DFT results

Task: estimate the transition-state theory on HSE06-D3(BJ)//r²SCAN+rVV10 result for the reaction O-H* + GaMe3 → O-GaMe2* + CH4 (GaMe3 = trimethylgallium) at a full inhibitor layer of butanethiol (bound by BuSH + OH* → C4H9S* + H2O; 3.3 per nm²) on a-HfO2 (6.7 OH/nm²) (1.19 nm² supercell, gas pressure 10 Pa) (remark: not checked against measurements; one patch of a glass that a learned potential made; with estimated vibrations).
Answer: Arrhenius activation energy of the reaction from the adsorbed state (250 °C) 1.22 eV, log10 of the rate constant of the reaction from the adsorbed state in s⁻¹ (250 °C) 1.4, log10 of the reverse rate constant in s⁻¹ (250 °C) -0.7, Arrhenius activation energy of desorption of the gaseous product (250 °C) 0.11 eV, log10 of the rate constant of desorption of the gaseous product in s⁻¹ (250 °C) 11.5 and log10 of the reaction probability per collision (250 °C) -8.7